Calculated properties

## SiH(CH3)3 adsorbed on Ir(111)
rev-vdW-DF2 results
remark: this method missed its lab check
adsorption energy (negative if bound): -0.43 eV
formation energy (against CH4(g), SiH4(g) and H2(g)): 0.25 eV

## Sn(NMe2)4 adsorbed on fluorinated wurtzite ZnO(10-10), with 11.9 F per nm², not dissociated, surface concentration 0.75E14 cm-2
ωB97M-V//r2SCAN+rVV10 results
remark: not checked against measurements; the surface is metastable, as it has a lower form; a bond of the surface opens
adsorption energy (negative if bound): -2.60 eV

## pyrrole adsorbed on bare Cu(111), not dissociated, surface concentration 1.14E14 cm-2
vdW-DF2 results
remark: the same calculation in r2SCAN+rVV10 missed its lab check
adsorption energy (negative if bound): -0.47 eV

## tBuOH adsorbed on bare Ge(100), with buckled dimers (p(2×2)), not dissociated, surface concentration 0.78E14 cm-2
r2SCAN+rVV10 results
remark: this method missed its lab check
adsorption energy (negative if bound): -1.01 eV

## SiH4 adsorbed on bare GaAs(110), coverage 0.74 per nm², intact
RPBE-D3//r2SCAN+rVV10 results
remark: the same calculation in r2SCAN+rVV10 missed its lab check
adsorption energy (negative if bound): -0.26 eV

## NH2 adsorbed on bare anatase TiO2(101), coverage 0.86 per nm², intact
r2SCAN+rVV10 results
remark: not checked against measurements
adsorption energy (negative if bound): -1.12 eV

## SiMe3(OEt) adsorbed on bare Ru(0001), not dissociated, surface concentration 0.99E14 cm-2
vdW-DF2 results
remark: the same calculation in r2SCAN+rVV10 missed its lab check; at best metastable, as a reacted form is lower in r2SCAN+rVV10
adsorption energy (negative if bound): -0.61 eV

## HF on clean Si0.5Ge0.5(100), p(2×2) reconstruction with asymmetric (buckled) dimers, not dissociated, surface concentration 0.82E14 cm-2
RPA@PBEsol//r2SCAN+rVV10 results
remark: not checked against measurements; one random arrangement of the alloy
adsorption energy (negative if bound): -0.16 eV